When the step Rh(acac)3* → Rh(CH3C(O)CHC(CH2)O)(acac)2* + H* on the (111) face of rhodium precovered by 15.9 Zn atoms per nm² (1.57 nm² cell, acac: acetylacetonate) is calculated with harmonic transition-state theory on rev-vdW-DF2 (remark: this method missed its lab check on clean surfaces' barriers; may be too fast, as any rise to the separated fragments isn't counted), the log10 of the forward rate constant in s⁻¹ at 200 °C is -5.0, the log10 of the forward rate constant in s⁻¹ at 300 °C is -2.1, the log10 of the forward rate constant in s⁻¹ at 400 °C is 0.0 and the log10 of the reactive sticking coefficient at 300 °C is -16.8.
When Ir(acac)(CO)* → Ir(CO)* + acac* on Ir(100) (acac: acetylacetonate) is calculated with harmonic transition-state theory on optB88-vdW//rev-vdW-DF2 (remark: the same calculation in rev-vdW-DF2 missed its lab check on barriers; the saddle is mainly another motion than the bond's breaking), the log10 of the forward rate constant in s⁻¹ at 200 °C is 7.1, the log10 of the forward rate constant in s⁻¹ at 300 °C is 8.2, the log10 of the forward rate constant in s⁻¹ at 400 °C is 9.0 and the log10(k_rev/s⁻¹) at 300 °C, per site at unit coverages is 7.5.